{"compound": "gaseous NiH(dmap)", "system": "name: (1-dimethylamino-2-propoxo)hydridonickel", "method": "binary-encounter-Bethe (BEB) theory on Hartree-Fock orbitals with an ωB97M-V threshold", "remark": "not checked against measurements; its ionization threshold is unsure; Hartree-Fock's electronic state may differ from DFT's", "10 eV total electron ionisation (EI) cross-section [Å²]": 0.144, "12 eV total electron ionisation (EI) cross-section [Å²]": 0.616, "15 eV total electron ionisation (EI) cross-section [Å²]": 1.96, "20 eV total electron ionisation (EI) cross-section [Å²]": 5.43, "30 eV total electron ionisation (EI) cross-section [Å²]": 11.1, "50 eV total electron ionisation (EI) cross-section [Å²]": 16.6}
{"compound": "gaseous MoH2Cl2", "system": "name: dichlorodihydridomolybdenum", "method": "binary-encounter-Bethe (BEB) theory on Hartree-Fock orbitals with an ωB97M-V threshold", "remark": "not checked against measurements; Hartree-Fock's electronic state may differ from DFT's", "10 eV total electron ionisation (EI) cross-section [Å²]": 0.0591, "12 eV total electron ionisation (EI) cross-section [Å²]": 0.200, "15 eV total electron ionisation (EI) cross-section [Å²]": 1.16, "20 eV total electron ionisation (EI) cross-section [Å²]": 4.08, "30 eV total electron ionisation (EI) cross-section [Å²]": 7.75, "50 eV total electron ionisation (EI) cross-section [Å²]": 10.6}
{"compound": "gaseous MoI3", "system": "name: molybdenum triiodide", "method": "binary-encounter-Bethe (BEB) theory on Hartree-Fock orbitals with an ωB97M-V threshold", "remark": "not checked against measurements; its ionization threshold is unsure; Hartree-Fock's electronic state may differ from DFT's", "10 eV total electron ionisation (EI) cross-section [Å²]": 0.584, "12 eV total electron ionisation (EI) cross-section [Å²]": 2.17, "15 eV total electron ionisation (EI) cross-section [Å²]": 6.05, "20 eV total electron ionisation (EI) cross-section [Å²]": 11.2, "30 eV total electron ionisation (EI) cross-section [Å²]": 16.7, "50 eV total electron ionisation (EI) cross-section [Å²]": 19.8}
{"compound": "gaseous Ru(C4H6)(CO)3", "system": "name: (butadiene)tricarbonylruthenium", "method": "binary-encounter-Bethe (BEB) theory on Hartree-Fock orbitals with an ωB97M-V threshold", "remark": "not checked against measurements; Hartree-Fock's electronic state may differ from DFT's", "10 eV total electron ionisation (EI) cross-section [Å²]": 0.309, "12 eV total electron ionisation (EI) cross-section [Å²]": 1.08, "15 eV total electron ionisation (EI) cross-section [Å²]": 2.72, "20 eV total electron ionisation (EI) cross-section [Å²]": 6.32, "30 eV total electron ionisation (EI) cross-section [Å²]": 13.1, "50 eV total electron ionisation (EI) cross-section [Å²]": 19.3}
{"compound": "gaseous B(NH2)", "system": "name: amidoboron", "method": "binary-encounter-Bethe (BEB) theory on Hartree-Fock orbitals with an ωB97M-V threshold", "remark": "not checked against measurements", "10 eV total electron ionisation (EI) cross-section [Å²]": 0.168, "12 eV total electron ionisation (EI) cross-section [Å²]": 0.558, "15 eV total electron ionisation (EI) cross-section [Å²]": 1.19, "20 eV total electron ionisation (EI) cross-section [Å²]": 2.08, "30 eV total electron ionisation (EI) cross-section [Å²]": 3.43, "50 eV total electron ionisation (EI) cross-section [Å²]": 4.45}
{"compound": "gaseous WSF2", "system": "name: difluorosulfidotungsten", "method": "binary-encounter-Bethe (BEB) theory on Hartree-Fock orbitals with an ωB97M-V threshold", "remark": "not checked against measurements; Hartree-Fock's electronic state may differ from DFT's", "10 eV total electron ionisation (EI) cross-section [Å²]": 0.162, "12 eV total electron ionisation (EI) cross-section [Å²]": 0.627, "15 eV total electron ionisation (EI) cross-section [Å²]": 1.87, "20 eV total electron ionisation (EI) cross-section [Å²]": 3.70, "30 eV total electron ionisation (EI) cross-section [Å²]": 6.60, "50 eV total electron ionisation (EI) cross-section [Å²]": 8.98}
{"compound": "gaseous MoEtCl3", "system": "name: trichloro(ethyl)molybdenum", "method": "binary-encounter-Bethe (BEB) theory on Hartree-Fock orbitals with an ωB97M-V threshold", "remark": "not checked against measurements; Hartree-Fock's electronic state may differ from DFT's", "10 eV total electron ionisation (EI) cross-section [Å²]": 0.226, "12 eV total electron ionisation (EI) cross-section [Å²]": 0.549, "15 eV total electron ionisation (EI) cross-section [Å²]": 2.09, "20 eV total electron ionisation (EI) cross-section [Å²]": 6.55, "30 eV total electron ionisation (EI) cross-section [Å²]": 12.6, "50 eV total electron ionisation (EI) cross-section [Å²]": 17.6}
{"compound": "gaseous AsH2Ph", "system": "name: phenylarsine", "method": "binary-encounter-Bethe (BEB) theory on Hartree-Fock orbitals with an ωB97M-V threshold", "remark": "not checked against measurements", "10 eV total electron ionisation (EI) cross-section [Å²]": 0.309, "12 eV total electron ionisation (EI) cross-section [Å²]": 1.41, "15 eV total electron ionisation (EI) cross-section [Å²]": 3.37, "20 eV total electron ionisation (EI) cross-section [Å²]": 7.06, "30 eV total electron ionisation (EI) cross-section [Å²]": 12.3, "50 eV total electron ionisation (EI) cross-section [Å²]": 16.4}